DFT results

Calculations on a (211)-oriented TiNi4As2 surface [P42/mnm, tetragonal] with RPBE (remark: on (211), nearest to Ni) yield a barrier to splitting gaseous N2 in RPBE of 1.56 eV, a barrier to splitting adsorbed N2 in RPBE of 2.00 eV and a transition-state energy for splitting N2 in RPBE of 1.56 eV.
With RPBE, we obtain for a (001)-oriented MgPdIn3 surface [C2/m, monoclinic] (remark: on (001), next to In, Mg and Pd) a barrier to splitting gaseous N2 in RPBE of 4.14 eV and a transition-state energy for splitting N2 in RPBE of 4.14 eV.
Calculations on a (001)-oriented ordered Hf1.5Ti0.5N surface [Amm2, orthorhombic] with RPBE (remark: on the Ti side of (001)) yield a barrier to splitting gaseous N2 in RPBE of 0.00 eV.
With RPBE, we obtain for a (10-11)-oriented WC-type VN surface (remark: on the first side of (10−11), nearest to N and V) a barrier to splitting gaseous N2 in RPBE of 1.35 eV, a barrier to splitting adsorbed N2 in RPBE of 2.17 eV, a transition-state energy for splitting N2 in RPBE of 1.35 eV and an energy of N2's fragments side by side in RPBE of -0.15 eV.